Computed values

HSE06+D3(BJ)//r2SCAN+rVV10 predicts that a single Bi adatom on Si(100)-(2×1), with one H on each dimer atom (unreacted with the surface) (remark: the same calculation in r2SCAN+rVV10 missed its lab check; rests on an intact structure that is metastable against reacting with the surface) has a binding energy against the free atom (positive if bound) of 0.46 eV.

RPBE gives a single Co adatom on TiN(111), with a full layer of O in the places of the next N (unreacted with the surface) (remark: the same calculation in r2SCAN+rVV10 missed its lab check; an idealized termination) a binding energy against the free atom (positive if bound) of 2.07 eV.